Calculated properties

[MACE-MPA-0 (machine-learned potential)] intermetallic Ti2PtZn (P4mm): K_0 = 135 GPa
[MACE-MPA-0 (machine-learned potential)] Mg3CdPb2O8 (R-3m): K_0 = 119 GPa
[PBEsol] Ga2SbP (P-4m2): K_0 = 65 GPa
[PBEsol] TiIrO4 (titanium iridium oxide) (Cmmm): K_0 = 261 GPa
[PET-OMat-S (machine-learned potential)] intermetallic Ti2Nb2MnFe7 (P3m1): K_0 = 117 GPa
[PET-OMat-S (machine-learned potential)] Cd2Mn3Te5 (cadmium manganese telluride) (R3m) (remark: not the ground state): K_0 = 35 GPa
[r2SCAN+rVV10] Ba4HgCdSn2 (R-3m): K_0 = 29 GPa
[PET-MAD-S 1.6 (machine-learned potential)] intermetallic IrCuAl4 (I422): K_0 = 124 GPa